Na2SiSeO6 (R3, rhombohedral), +1.5% biaxial strain in the (11-20) plane
functional: r2SCAN
remark: without LO-TO splitting
highest Γ-point phonon frequency: 773 cm^-1

Tl4SbPBi2 (I-4, tetragonal), on the lattice of In4SbPBi2
functional: MACE-MPA-0 (machine-learned potential)
remark: without LO-TO splitting
highest Γ-point phonon frequency: 256 cm^-1

W-Mo-Sn compound WMoSn (I4/mmm, tetragonal), at 1.5 GPa
functional: r2SCAN
unit-cell parameter a: 3.188 Å
c-axis lattice parameter: 21.87 Å
theoretical density: 11.91 g/cm³
mean nearest-neighbour (NN) spacing: 2.727 Å
minimum first-shell distance around Sn: 2.836 Å
longest Sn bond length in the first coordination shell: 3.230 Å

GeSnS2Te2 (P3m1, trigonal)
functional: rVV10
volume: 26.8 A^3/atom